With r²SCAN, we obtain for Zn3Si7P6 (#217) a cell volume per atom of 20 Å3/atom.